Computed values

* SiO₂(101) (α-cristobalite, 4.9 single silanols/nm²), band of the symmetric C-H stretch of CH3 bonded to Si (3 modes per cell) at the reacting site before the step O-SiMe3* + WF6 → O-WF5* + SiMe3F (earlier: SiMe3(NMe2) binds at O-H and loses NMe2 as HNMe2), 1.6 nm² supercell: rev-vdW-DF2 (remark: such values missed their lab check in r2SCAN+rVV10) ω_harm (intensity-weighted mean) 2931 cm^-1